Simulation summary

| crystal | symmetry | theory | result |
|---|---|---|---|
| Bi6SeO12 | R-3 | DFT-r2SCAN | C15 -7.7 GPa |
| AlCu2Y6 | Immm | DFT-r2SCAN | C44 31.8 GPa; C55 23.0 GPa; C66 32.5 GPa |
| Ag2SmGe2 | I4/mmm | DFT-r2SCAN | C11 148 GPa; C12 59.9 GPa; C13 67.8 GPa; C33 146 GPa; C44 55.3 GPa; C66 41.9 GPa |
| Ba2CuZn6Al | R-3m | DFT-r2SCAN | C11 92.8 GPa; C12 44.5 GPa; C13 33.6 GPa; C33 85.7 GPa; C44 30.5 GPa; C14 -8.2 GPa |
| AgTa4S8 | Pm | r2SCAN+rVV10 | C46 -3.1 GPa |
| MoHoB4 | Pbam | DFT-r2SCAN | C11 499 GPa; C12 89.1 GPa; C13 103 GPa; C22 494 GPa; C23 112 GPa; C33 430 GPa |
| cubic HfPbO3 | - | DFT-r2SCAN | C11 348 GPa; C12 94.3 GPa; C44 76.6 GPa |
| C4H8CuN2O6 | P21/c | r2SCAN+rVV10 | C46 -5.2 GPa |